Simulation summary

Crystal & Space group & Theory & Remark & Mixing enthalpy (reference states: W and Au, both in space group Im$\bar{3}$m) [meV/atom] \\
\hline
WAu & Pm-3m & DFT-LDA & doubtful: it includes the strain energy of another functional's geometry & 725.2 \\